With r²SCAN, we obtain for monoclinic NiPt3Si4 [P21/m, no. 11] a mean phonon frequency (Ni) of 177 cm-1, a mean phonon frequency (Pt) of 115 cm-1 and a mean phonon frequency (Si) of 303 cm-1.